formula; symmetry; system; method; remark; magnetic moment [μB/atom]
Rh₄Fe; I4/m; -; r2SCAN+rVV10; not the ground state; 0.83
Cs₂MoF₅; P4/mmm; -0.75% biaxial strain parallel to (001); HLE17; not the ground state; 0.38